Simulation summary

interstitial Cu at the SiO₂/Si₀.₇₅Ge₀.₂₅(001) interface, 1.66×10¹⁴ per cm² / DFT (r2SCAN) (remark: a nearly equal site gives another shift; energies inside the oxide are probably several eV too high; an idealized interface; this method failed its lab check) / interstitial energy in the Si₀.₇₅Ge₀.₂₅ interior with respect to the main interface site -0.10 eV / energy change on moving from the main interface site to an interstitial site in the interface 0.00 eV / energy change on moving the impurity from the main interface site to the Si site in the second atomic layer of Si₀.₇₅Ge₀.₂₅ 0.05 eV / energy at the O site in bulk SiO₂ relative to the main interface site 1.72 eV / interstitial energy in the SiO₂ interior with respect to the main interface site 1.72 eV